## TiW2 (space group I4/mmm), (101) facet, film 11.9 angstroms in thickness
HSE12s results
calculated energy gap: 0.00 eV

## Nb4CrSi3 (space group I4/mcm), (101) surface, 4.4 Å film
HISS results
calculated energy gap: 0.00 eV

## LaBi3, thin film exposing the (100) face, approximately 9 Å in thickness, {110}-oriented in the parent tetragonal frame, antimony in place of the outermost bismuth
DFT (r2SCAN) results
calculated energy gap: 0.00 eV

## Ni8SnAs2 (space group P-1), (100) surface, 8.2 Å film
DFT (PBEsol) results
calculated energy gap: 0.00 eV